Calculated properties

cubic ordered Ga0.875Al0.125As in F-43m, cubic, Hf-for-Al substitution (Hf_{Al}), chemically ordered alloy; G₀W₀@r2SCAN + r2SCAN relaxation energies (remark: spin-orbit coupling matters here, and is left out; less sure for a partly filled d or f shell; not converged with the cell's size; not checked against measurements); donor level (+1/0) above Ev 1.49 eV
Al on Ge's site in free-standing monolayer GeS (puckered); rev-vdW-DF2 (remark: its spin or shape changed in this method; such values missed their lab check); donor level (+1/0) above Ev 0.76 eV; donor level (+1/0) below Ec 0.90 eV; ε(+1/0) vs. vacuum -4.40 eV
diamond cubic Si in Fd-3m, Sn on Si's site next to interstitial Cl, net spin 0 μB at charge +1 and 1 μB at charge 0; DD-r2SCAN (remark: the pair isn't bound at some charges); donor level (+1/0) above Ev 1.04 eV; donor level (+1/0) below Ec 0.11 eV
rhombohedral bismuth(III) telluride in R-3m, rhombohedral, Au interstitial (Au_{i}); DD-RSH-CAM (remark: a charge may not be stable; a lower state may be missing; spin-orbit coupling matters here, and is left out; less sure for a partly filled d or f shell; this method missed its lab check); transition level (+1/-1) above Ev 0.67 eV; transition level (+1/-1) below Ec 0.03 eV
Si2CN4 in Aea2, vanadium (V, which isn't a vacancy) on Si's site; r2SCAN with HSE06 band edges (remark: less sure for a partly filled d or f shell; the carriers may be the host's own; a charge may not be stable; the host's gap may be too narrow; this method missed its lab check); double acceptor level (-1/-2) above Ev 5.22 eV; double acceptor level (-1/-2) below Ec 0.55 eV
gallium(III) phosphide (GaP), Nb-for-Ga substitution (Nb_{Ga}), net spin moment: 1 μB for charge +1, 2 μB for charge 0; HSE; donor level (+1/0) above Ev 0.52 eV; donor level (+1/0) below Ec 1.74 eV
aluminum nitride (AlN), Os-for-Al substitution (Os_{Al}), net spin moment: 1 μB for charge +2, 0 μB for charge +1; DD-r2SCAN; double donor level (+2/+1) above Ev 1.82 eV; double donor level (+2/+1) below Ec 4.83 eV
gallium(III) nitride (GaN), N–Sc defect pair (N_{i}–Sc_{Ga}), net spin moment: 1 μB for charge 0, 0 μB for charge -1; HISS (remark: this method missed its lab check); acceptor level (0/-1) above Ev 2.85 eV; acceptor level (0/-1) below Ec 1.21 eV
monoclinic IGZO (InGaZnO4) in P2/m, monoclinic, vacancy–Al defect pair (v_{Zn}–Al_{Ga}), cation-ordered structure, total magnetic moment 1 μB for q = -1 and 0 μB for q = -2; HISS (remark: one charge is never the lowest (negative U); this method missed its lab check); double acceptor level (-1/-2) above Ev 1.70 eV; double acceptor level (-1/-2) below Ec 2.34 eV
rhombohedral YOF in R-3m, Er on Y's site; r2SCAN with HSE06 band edges (remark: a charge may not be stable; the carriers may be the host's own; the host's gap may be too narrow; the carriers probably lie mostly on the host's atoms; 4f levels left out); double acceptor level (-1/-2) above Ev 6.35 eV; double acceptor level (-1/-2) below Ec 0.29 eV
α-aluminum oxide in R-3c, rhombohedral, Cu-for-Al substitution (Cu_{Al}), net spin moment: 2 μB for charge 0, 1 μB for charge -1; HISS (remark: this method missed its lab check); acceptor level (0/-1) above Ev 2.80 eV; acceptor level (0/-1) below Ec 6.64 eV
cubic yttria, O–Al defect pair (O_{i}–Al_{Y}), lowest-energy configuration for each charge state; DD-r2SCAN (remark: not checked against measurements); transition level (+2/0) above Ev 1.58 eV; pressure derivative of the (+2/0) level position above the valence-band maximum -11 meV/GPa; pressure coefficient of EC − ε(+2/0) 40 meV/GPa
trigonal LN, Pd-for-Nb substitution (Pd_{Nb}); DD-RSH-CAM (remark: less sure for a partly filled d or f shell; the carriers may be the host's own; a charge may not be stable); transition level (+5/+4) above Ev 1.79 eV; transition level (+5/+4) below Ec 4.40 eV
stibnite Sb2S3 in Pnma, Ca on Sb's site, on the 4c site with 6 S neighbours at a mean 2.84 Å; DD-RSH-CAM (remark: a lower state may be missing; this method missed its lab check); transition level (+1/-1) above Ev 0.53 eV; transition level (+1/-1) below Ec 1.28 eV
c-indium(III) oxide, H–C defect pair (H_{i}–C_{O}), spin state with total moment 0 μB for defect charge +3 and 1 μB for defect charge +2, metastable form of the defect at charge +3; HSE (remark: it has rearranged away from the named sites; one charge is never the lowest (negative U)); triple donor level (+3/+2) above Ev 1.34 eV; triple donor level (+3/+2) below Ec 1.27 eV
zircon-type hafnium orthosilicate, W-for-Si substitution (W_{Si}); r2SCAN with HSE06 band edges (remark: spin-orbit coupling matters here, and is left out; less sure for a partly filled d or f shell; the host's gap may be too narrow); transition level (-1/-3) above Ev 6.06 eV; transition level (-1/-3) below Ec 1.19 eV
ordered Hf0.5Zr0.5O2 in Pc, monoclinic, C-for-O substitution (C_{O}), O position, neighbour shell 2 Hf + 2 Zr averaging 2.19 Å, spin moment 1 μB at q = -1, 0 μB at q = -2; HSE (remark: one charge is never the lowest (negative U)); double acceptor level (-1/-2) above Ev 2.92 eV; double acceptor level (-1/-2) below Ec 2.70 eV
MgZnSe2 in P-4m2, P on Se's site, an ordered alloy; HSE (remark: a charge may not be stable; the host's gap may be too narrow; not checked against measurements); triple donor level (+3/+2) above Ev 0.13 eV; triple donor level (+3/+2) below Ec 2.81 eV; double donor level (+2/+1) above Ev 0.21 eV; double donor level (+2/+1) below Ec 2.73 eV; donor level (+1/0) above Ev 0.39 eV; donor level (+1/0) below Ec 2.55 eV
monoclinic zirconium dioxide in P2_1/c, monoclinic, Y–Ta defect pair (Y_{Zr}–Ta_{Zr}), lowest-energy configuration for each charge state; r²SCAN (remark: its two charges lie on unlike sites or axes; not checked against measurements); acceptor level (0/-1) above Ev 4.04 eV; pressure derivative of the (0/-1) level position above the valence-band maximum 14 meV/GPa; pressure coefficient of EC − ε(0/-1) -13 meV/GPa
cubic scandia, H–N defect pair (H_{i}–N_{O}), lowest-energy configuration for each charge state; DD-r2SCAN (remark: the pair may not be bound; not checked against measurements); transition level (+3/0) above Ev 1.80 eV; pressure derivative of the (+3/0) level position above the valence-band maximum -13 meV/GPa; pressure coefficient of EC − ε(+3/0) 21 meV/GPa
β-Ga2O3 in C2/m, S on O's site next to Zn on Ga's site, in its lowest form at each charge; DD-r2SCAN (remark: its two charges lie on unlike sites or axes; not checked against measurements); transition level (+1/-1) above Ev 2.63 eV; pressure derivative of the (+1/-1) level position above the valence-band maximum 3 meV/GPa; pressure coefficient of EC − ε(+1/-1) 42 meV/GPa
cubic ordered In0.75Al0.25As in P-43m, cubic, Ir-for-Al substitution (Ir_{Al}), chemically ordered alloy; DD-RSH-CAM (remark: spin-orbit coupling matters here, and is left out; less sure for a partly filled d or f shell; a charge may not be stable); double donor level (+2/+1) above Ev 0.28 eV; double donor level (+2/+1) below Ec 0.87 eV
wurtzite cadmium sulphide in P6_3mc, hexagonal, Ir-for-Cd substitution (Ir_{Cd}); G₀W₀@r2SCAN + r2SCAN+rVV10 relaxation energies (remark: spin-orbit coupling matters here, and is left out; less sure for a partly filled d or f shell; a charge may not be stable; an unsure finite-size correction; not converged with the cell's size; not checked against measurements); triple donor level (+3/+2) above Ev 0.13 eV
monoclinic hafnia, N–Ti defect pair (N_{i}–Ti_{Hf}), net spin moment: 1 μB for charge 0, 0 μB for charge -1; DD-r2SCAN (remark: one charge is never the lowest (negative U)); acceptor level (0/-1) above Ev 3.02 eV; acceptor level (0/-1) below Ec 3.56 eV